Computed values

reaction RuF₅* → RuF₄* + F* on Al-terminated RuAl(100) precovered with 5.6 CH₃ per nm², supercell area of 1.07 nm² | rev-vdW-DF2 (remark: the layer rearranges into a higher form than its reference, and a lower one may exist) | Ru-F distance in the transition state (breaking bond): 2.67 Å | magnitude of the transition state's imaginary frequency (rigid slab): 196 cm-1 | net Bader charge on the adsorbate in the transition state: -3.13 e | zero-point correction to the forward barrier: -0.04 eV
cubic In₂O₃, complex of an O-site vacancy and Sn at the In position, In site, CN = 6 (O), d_avg = 2.19 Å, M = 1 μB (q = +2), 0 μB (q = +1) | r²SCAN (remark: one charge is never the lowest (negative U); the pair isn't bound at some charges; the host also self-traps holes; such barriers missed their lab check, and real ones can be far lower) | classical capture barrier from the configuration-coordinate curves (hole capture at charge +1): 0.10 eV
TiN(111) surface with a complete O layer in place of the next N layer and H on a third of the O atoms, band of the antisymmetric Ti-O stretch of O bonded to three Ti (16 modes per cell), 0.9 nm² surface cell | r²SCAN+rVV10 (remark: such values missed their lab check in r2SCAN+rVV10; an idealized termination) | harmonic wavenumber (intensity-weighted mean): 414 cm-1 | harmonic wavenumber with D in place of H: 409 cm-1
Mo(CO)6 adsorbed on Si-terminated Mo5Si3(110) | optB88-vdW//rev-vdW-DF2 (remark: the same calculation in rev-vdW-DF2 missed its lab check) | adsorption energy (negative if bound): -0.50 eV | formation energy (against Mo(s), CH4(g), H2O(g) and H2(g)): 10.23 eV
W(110), with half a layer of O in threefold hollows (2×1), etch step *W + *OH + HBr(g) → *W-Br + H2O(g) (HBr turning OH into H2O; once the site has reacted with 1 HBr), 1.13 nm² cell | r²SCAN+rVV10 (remark: not checked against measurements) | adsorption energy before reaction (negative if bound): -0.54 eV
NbAs (I4₁md), freestanding (100) thin film (t = 1.73 nm), number of atomic layers N = 10 | r²SCAN (remark: this method missed its lab check on elements' work functions; magnetic here, unlike the bulk, perhaps spuriously) | work function: 4.63 eV
HfO2 (Pca21), Y on Hf's site next to interstitial H, charge -1, spin 1/2, about C1 symmetry, nucleus: O with 4 Hf at 2.12 to 2.25 Å and 1 H at 2.32 Å, 2.32 Å from the atom with the most spin | HSE (remark: this charge is never the stable one; the electron may be partly the host's own) | net p spin on the atom (in its PAW sphere): 0.033 electrons
amorphous In-Zn mixed oxide with a molar In-to-Zn ratio of 1:1, In atom (neighbours O at 2.12, 2.13, 2.18, 2.25, 2.35 and 2.46 Å; nearest metal Zn at 3.00 Å; 5.98 Å from the defect) at an O vacancy holding one H (charge 0; as H on metal; the missing O was bonded to 2 In and 1 Zn; nearest metals Zn at 1.9 Å, In at 2.1 Å, In at 2.9 Å, In at 3.2 Å and In at 3.4 Å) | LAK on r²SCAN geometries (remark: not checked against measurements; a learned potential made the glass; it may ionize in a larger cell; the isotropic part lacks core polarization; this form is never the stable one in HSE06) | isotropic ¹¹⁵In hyperfine coupling: 65.0 MHz | principal ¹¹⁵In hyperfine value (smallest in size): 65.0 MHz | principal ¹¹⁵In hyperfine value (middle in size): 65.0 MHz | principal ¹¹⁵In hyperfine value (largest in size): 66.0 MHz
H-covered Si(100)-p(2×1) with all dimers doubly occupied (one H per dimer Si), C atom (in C4H10O2Sb; bonded to 2 H, O and C; one of 2 alike) of the adsorbed product of the step Si-H* + Sb(OEt)3 → Si-Sb(OEt)2* + EtOH, θ = 0.85 nm⁻² | r²SCAN on r²SCAN+rVV10 geometries (remark: the product may have lower forms; less sure, as electrons probably drifted into a level that the hole pulls down) | Bader charge of C (with the core hole, counting its charge): -0.58 e | adsorbate's gain of Bader electrons with the core hole (which overstates the charge transfer): 0.21
α-cristobalite SiO₂(101) with a single-silanol density of 4.9 nm⁻², band of the O-H stretch of hydrogen-bonded OH bonded to Si (one mode per cell) at the reacting site after the step O-HfCl3* + MeNH2 → O-HfCl2(NHMe)* + HCl (earlier: HfCl4 binds at O-H and loses Cl as HCl), 1.6 nm² surface cell | r²SCAN+rVV10 (remark: such values missed their lab check in r2SCAN+rVV10; the product may have lower forms; rough for a hydrogen-bonded group) | anharmonic wavenumber (Morse estimate): 2780 cm-1
near-interface oxygen interstitial in SiO₂/4H-SiC(112̄0), 0.0 Å inside a-SiO₂ from interface 1, Si coordination number 3 (q = +2) and 2 (q = -2) | HSE (remark: one site in one model; a metastable level; the defect moves or rebonds away from this site; this method missed its lab check) | vertical level above valence band of 4H-SiC (charge -1 to -2): 2.53 eV | relaxation energy after the vertical transition (charge -1 to -2): 0.60 eV | vertical level above valence band of 4H-SiC (charge -2 to -1): 1.37 eV | relaxation energy after the vertical transition (charge -2 to -1): 0.56 eV | mass-weighted displacement ΔQ between the charge states (-1/-2): 2.1 amu^½ Å
RuSi (Pm3̄m), Al diffusion via vacancies, on the Si sublattice, in a pair with one Si vacancy | RPBE on r²SCAN geometries (remark: not checked against measurements) | solute-vacancy binding energy (positive if they attract): -0.05 eV
HfZrO₄ (Pc), complex of an O-site vacancy and Mg at the Hf position, polar orthorhombic phase, Hf and Zr in alternate (001) planes, charge -1, spin 1/2, on the O site with 2 Hf and 1 Zr at a mean 2.11 Å, about C1 symmetry, nucleus: Hf with 6 O at 2.01 to 2.23 Å, 3.58 Å from the atom with the most spin | HSE | net spin on the atom (in its Voronoi cell): 0.181 electrons | net s spin on the atom (in its PAW sphere): 0.003 electrons | net p spin on the atom (in its PAW sphere): 0.006 electrons | net d spin on the atom (in its PAW sphere): 0.067 electrons
previously adsorbate-free (111) face of Cu₂O loaded with 4.8 HCl per square nanometer, 1.24 nm² supercell | r²SCAN+rVV10 (remark: a rebuilt layer, which a real surface needn't reach; from a provisional projection) | mean ICOHP of the intact back bonds to Cu, O before the modification (surface Cu bonded to 1 Cl of the added atoms): -1.29 eV | mean ICOHP of the intact back bonds to Cu, O after the modification (surface Cu bonded to 1 Cl of the added atoms): -1.04 eV
aqueous-phase attack of the OH⁻ ion that cleaves the Si–N bond of Si(NH₂)₃-NH₂ (a cluster representing silicon nitride), 6 additional explicit H₂O, etchant at 1 mol L⁻¹, associative reaction path | ωB97M-V/SMD//B3LYP-D4 (remark: this method missed its lab check) | electronic energy of the third transition state relative to the separated reactants (Si-N breaks and H transfer): -62.3 kJ/mol | electronic energy of the product complex relative to the separated reactants: -103.8 kJ/mol
short-circuited Ru(0001)/HfO₂(001)/Ru(0001) capacitor with a monoclinic (P21/c) film, 8 cation planes thick, clamped to the polar phase's lattice, twofold axis a along the polar phase's long axis, hcp Ru strained to fit the film, abrupt single-domain model | RPBE on r²SCAN+rVV10 geometries (remark: not checked against measurements; the electrode is strained by up to 6.4%) | out-of-plane electric field in the film (magnitude): 0.0 MV/cm
otherwise clean InAs(110) surface, reaction PH2* → PH* + H* (decomposition of an adsorbed fragment; the group's H moves to a surface As atom that is three or more bonds from its site) at two bonded surface atoms (In-PH2 and As-H), 1.57 nm² supercell | r²SCAN+rVV10 (remark: not checked against measurements; the surface rearranged as it relaxed) | reaction energy: 1.18 eV
amorphous 1:4:1 indium-gallium-zinc oxide, O atom (bonded to 1 In and 2 Ga; 3.05 Å from the defect) at interstitial H (charge -1; as H on metal; nearest metals In at 1.8 Å, In at 3.0 Å, Ga at 3.1 Å, Ga at 3.2 Å and Ga at 3.2 Å) | HSE06 on r²SCAN geometries (remark: such values missed their lab check; a learned potential made the glass; usually not the lowest form at this charge; includes a lasting rearrangement of the glass) | quadrupole coupling C_Q of ¹⁷O: 4.10 MHz
V_O + 2F near the interface of a-Al₂O₃ on bixbyite In₂O₃(001), 7.3 Å away from interface 1, within the bixbyite In₂O₃ | r²SCAN (remark: one site in one model; not checked against measurements) | binding energy (positive if bound) relative to 2 separate atoms of interstitial F 7.2 Å into the bixbyite In2O3 (Fermi level at the VBM of bixbyite In2O3): 3.99 eV
pristine copper (111) substrate, C atom (bonded to O and 2 Co; one of 2 alike) of intact adsorbed Co2(CO)8, θ = 1.14 nm⁻² | r²SCAN ΔSCF on r²SCAN+rVV10 geometries (remark: its lab check passed, but had no case like this; at best metastable, as a reacted form is lower) | core-level C 1s binding energy (from the Fermi level, calibrated to one measured line): 285.91 eV
uncoated rutile-phase TiO₂(110), ordered monolayer of the phosphonic acid C11H23O3P (R-PO(OH)2 → RPO3H* + H*, R = undec-10-enyl, H* on a surface anion), areal density 2.61 nm⁻², 1-molecule supercell | rev-vdW-DF2 (remark: this kind of calculation missed its lab check; sensitive to the slab's thickness) | monolayer thickness (from the uncoated surface's top atom to the molecules', not counting H): 8.5 Å
pristine iridium (111) substrate, C atom (in C3NiO3; bonded to O and Ni) of the adsorbed product of the step Ni(CO)4 → Ni(CO)3* + CO*, θ = 0.98 nm⁻² | r²SCAN ΔSCF on r²SCAN+rVV10 geometries (remark: its lab check passed, but had no case like this; the product may have lower forms) | core-level C 1s binding energy (from the Fermi level, calibrated to one measured line): 285.83 eV
the reaction HI* → H* + I* on Si-terminated tetragonal WSi2(112) precovered with 14.5 F per nm², 1.24 nm² cell | optB88-vdW//rev-vdW-DF2 (remark: the same calculation in rev-vdW-DF2 missed its lab check on clean surfaces' barriers; the surface itself rearranges; the layer rearranges into a lower form than its reference; the layer has a lower arrangement that the search missed; counts from the reactant's rearranged layer; the top may be too high, as its layer is in a higher form than the reactant's; may include a further rebuilding of the surface) | activation barrier from the adsorbed reactant: 0.65 eV
polar Pca2_1 Hf₀.₅Zr₀.₅O₂(001) slab between the (0001) faces of two hafnium electrodes shorted together, 8 cation planes thick, ordered alloy, hcp Hf strained to fit the film, abrupt single-domain model, polarization counted from cubic fluorite, polarized from bottom to top, with one O moved from the film's outermost layer into the electrode at the top interface, one per 79 Å², neutral cell, planes counted from the interface that the polarization points away from | r²SCAN+rVV10 (remark: not checked against measurements; the electrode is strained by up to 5.1%) | mean cation Bader charge in cation plane 7: 2.66 e | mean cation Bader charge in cation plane 8: 1.94 e
LiNbO3-type LiTaO₃, Rh at the Ta position | HSE (remark: this charge state isn't settled) | distance from the Rh atom to its nearest neighbour, O (charge +3): 1.79 Å | displacement of the Rh atom from the lattice site (charge +3): 0.18 Å | distance from the Rh atom to its nearest neighbour, O (charge +2): 1.81 Å | displacement of the Rh atom from the lattice site (charge +2): 0.14 Å | distance from the Rh atom to its nearest neighbour, O (charge +1): 1.83 Å | displacement of the Rh atom from the lattice site (charge +1): 0.02 Å
bare Ti(0001), reaction H2O → OH* + H* (dissociative adsorption), 1.19 nm² cell | r²SCAN+rVV10 (remark: this method missed its lab check on barriers; r2SCAN+rVV10's magnetism here may be an artefact) | activation barrier (from the adsorbed state): 0.17 eV | transition-state energy (relative to the separated reactants): -0.53 eV | reverse barrier: 2.98 eV
atomic P on the ferromagnetic Ni(100) surface, 1.8 P atoms/nm², most stable site | BEEF-vdW on rescaled rev-vdW-DF2 geometries (remark: the same calculation in rev-vdW-DF2 missed its lab check on pure metals) | adsorption energy (P taken from gaseous PH3 minus 3/2 H2, negative if exothermic): -2.20 eV
pristine tantalum (110) substrate, C atom (bonded to 3 H and C; one of 2 alike) of intact adsorbed acetylacetone (enol), θ = 0.81 nm⁻² | r²SCAN ΔSCF on r²SCAN+rVV10 geometries (remark: its lab check passed, but had no case like this) | core-level C 1s binding energy (from the Fermi level, calibrated to one measured line): 284.97 eV
gaseous BMe2(OMe), name: methoxydimethylborane | G0W0@ωB97X-D3(BJ)//ωB97X-D3(BJ) | binding energy of occupied level 7 (counted from the highest, with levels of like energy grouped): 14.2 eV | binding energy of occupied level 8 (counted from the highest, with levels of like energy grouped): 14.8 eV | binding energy of occupied level 9 (counted from the highest, with levels of like energy grouped): 15.9 eV | binding energy of occupied level 10 (counted from the highest, with levels of like energy grouped): 16.0 eV | binding energy of occupied level 11 (counted from the highest, with levels of like energy grouped): 17.5 eV
amorphous InGaZnO₄ generated with a cooling rate of 3 K/ps, O atom (bonded to 1 In, 1 Ga and 1 Zn; 2.02 Å from the defect) at interstitial H (charge +1; as a hydroxyl; nearest metals Ga at 2.4 Å, Zn at 2.5 Å, In at 2.6 Å, In at 3.1 Å and Zn at 3.1 Å) | LAK on r²SCAN geometries (remark: such values missed their lab check; a learned potential made the glass) | quadrupole coupling C_Q of ¹⁷O: 4.77 MHz
surface reaction RhCl(CO)₂(ads) → RhCl(CO)(ads) + CO(ads) on C₂H₅-covered Rh(111) (5.0 C₂H₅ per nm²), supercell area of 1.01 nm² | rev-vdW-DF2 (remark: this method missed its lab check on clean surfaces' barriers; the layer rearranges into a higher form than its reference, and a lower one may exist; the saddle has no imaginary mode on a rigid slab) | activation barrier from the adsorbed reactant: 0.04 eV
pristine (0001) facet of Co, ordered monolayer of the phosphonic acid C11H26NO3P (R-PO(OH)2 → RPO3H* + ½ H2, R = 11-aminoundecyl), areal density 3.81 nm⁻², 1-molecule supercell | rev-vdW-DF2 | number of gauche bonds in the tails: 0 per cell | mean number of bonds to the surface: 3 per molecule | mean bond length from the molecule's O to the surface's Co: 2.12 Å